Simulation summary

HSE06 with spin-orbit coupling where it matters, averaged at 300 K, over all directions run on CuInSnS4 (space group Imma), carriers: holes finished: average hole effective mass (HSE06) = 0.99 m_e
r2SCAN run on ORuZr6 (space group R-3, No. 148) finished: cell volume per atom = 20.3 Å3/atom
r2SCAN+rVV10 run on Ba2Sb(1 0 0) surface (space group I4/mmm, No. 139) finished: work function = 2.46 eV
HSE06 run on DyAlO3 (space group Pnma) (remark: 4f levels left out) finished: theoretical Eg (direct) = 7.47 eV, theoretical Eg (with SOC) = 7.40 eV
r2SCAN run on chalcopyrite CdSnP2 (space group I-42d), (100) surface finished: surface energy γ = 0.72 J/m^2
r2SCAN+U, with HSE06's ε∞ run on B2NiO6Pb (space group R-3, No. 148) finished: static dielectric constant = 9.6
the Boltzmann equation for a metal (on r2SCAN's electron-phonon coupling, with PBEsol's spin-orbit correction) run on Ga2Ta (space group Pnma, No. 62) finished: r2SCAN electron mean free path at 300 K, including any spin-orbit correction = 6.1 nm, phonon contribution to the electrical resistivity at 300 K = 47.50 uOhm cm, r2SCAN resistivity of a square wire of width 8 nm at 300 K, including any spin-orbit correction = 71.2 uOhm cm, Drude relaxation time at 300 K (r2SCAN, with any spin-orbit correction) = 12.1 fs, ratio of worst-direction to best-direction resistivity in r2SCAN, after any SOC correction = 1.63, electrical resistivity due to phonon scattering at 300 K in the direction of highest conductivity (r²SCAN plus any spin-orbit coupling correction) = 40.76 uOhm cm
r2SCAN run on quadruple perovskite Cr4Cu3LaO12 finished: theoretical bandgap energy = 0.37 eV
ensemble Monte Carlo (on r2SCAN's valleys corrected by HSE06) run on In3GaP4 (space group P-43m) finished: electron drift velocity vd at E = 100 kV/cm = 0.92 10⁷ cm/s
r2SCAN run on AuSi (space group Cmcm), (100) surface finished: surface energy γ = 0.73 J/m^2
a calculation of effective masses (r2SCAN on HSE06's structure, without spin-orbit coupling) run on Ba3P6O6N8 (space group P-3) finished: abs(Ec↑ − Ec↓) = 0.00 eV, energy separation to the next conduction band at the CBM = 0.70 eV, smallest energy separation to the next band among states near the valence band maximum = 0.80 eV, hole effective mass in the lightest direction = 0.91 m_e, depth of the highest opposite-spin valence state below the valence band maximum = 0.00 eV, energy separation between the highest and second-highest valence bands at the VBM k-point = 1.01 eV
HSE06, with r2SCAN's spin-orbit correction run on SSeZr (space group P3m1, No. 156) finished: theoretical absorber energy bandgap (Eg) in the photodiode = 1.20 eV